Computed values

When a substrate-free HfO2 film 6 cation layers thick, cut parallel to the (001) plane of the tetragonal P42/nmc crystal (orientation given for a 3.6 × 3.6 × 5.2 Å bulk cell, each surface carrying 3 adsorbed H2O per 25 Å²) is calculated with r2SCAN+rVV10 (remark: not checked against measurements; the film left that phase as it relaxed, and what it became depends on the search; some molecules are loosely bound and turn easily; sensitive to the arrangement of H), the spacing between cation layers 1 and 2 (counted from the face with the higher vacuum level) is 2.668 Å, the spacing between cation layers 2 and 3 (counted from the face with the higher vacuum level) is 2.654 Å, the spacing between cation layers 3 and 4 (counted from the face with the higher vacuum level) is 2.654 Å, the spacing between cation layers 4 and 5 (counted from the face with the higher vacuum level) is 2.654 Å and the spacing between cation layers 5 and 6 (counted from the face with the higher vacuum level) is 2.667 Å.
When an isolated slab with 6 metal-atom layers built from bulk ferroelectric Pca21 ZrO2 in the (101) orientation (c-axis polarization, per 37 Å² cell: 1 extra OH⁻ on the positive side, 1 extra H⁺ on the negative side) is calculated with r2SCAN+rVV10 (remark: not checked against measurements), the spacing between cation layers 1 and 2 (counted from the polarization's positive face) is 1.654 Å, the spacing between cation layers 2 and 3 (counted from the polarization's positive face) is 1.860 Å, the spacing between cation layers 3 and 4 (counted from the polarization's positive face) is 1.810 Å, the spacing between cation layers 4 and 5 (counted from the polarization's positive face) is 1.919 Å and the spacing between cation layers 5 and 6 (counted from the polarization's positive face) is 1.632 Å.
We ran r2SCAN+rVV10 on a freestanding (001)-oriented monoclinic Hf0.5Zr0.5O2 (P21/c) thin film with a thickness of 6 cation layers (Hf and Zr ordered on alternating planes, unpassivated) (remark: not checked against measurements) and found that its spacing between cation layers 1 and 2 (counted from the face with the higher vacuum level) is 2.644 Å, its spacing between cation layers 2 and 3 (counted from the face with the higher vacuum level) is 2.633 Å, its spacing between cation layers 3 and 4 (counted from the face with the higher vacuum level) is 2.628 Å, its spacing between cation layers 4 and 5 (counted from the face with the higher vacuum level) is 2.634 Å and its spacing between cation layers 5 and 6 (counted from the face with the higher vacuum level) is 2.642 Å.